Computed values

With DFT (PBEsol), we obtain for the band of the bend of CH bonded to two C and Ru (mixed with the C-C stretch of CH bonded to two C and Ru; the 4th highest in wavenumber of 5 such; 2 modes per cell) at the reacting site before the step O-Ru(C5H5)* + HCOOH → O-Ru(O2CH)* + CpH (earlier: RuCp2 binds at O-H and loses Cp as CpH) on α-cristobalite SiO2(101) surface with 4.9 single silanol groups per nm² (simulation cell of 1.6 nm²) (remark: not checked against measurements) an IIR per cell (E ⊥ surface) of 4.6 km/mol.
With DFT (PBEsol), we obtain for the band of the antisymmetric deformation of CH3 bonded to Si (6 modes per cell) at the reacting site after the step Si-H* + SiMe3(NMe2) → Si-SiMe3* + HNMe2 on hydrogen-terminated silicon (110) with one hydrogen atom on every surface atom (simulation cell of 1.3 nm²) (remark: not checked against measurements; the product may have lower forms) an IIR per cell (E ⊥ surface) of 5.2 km/mol.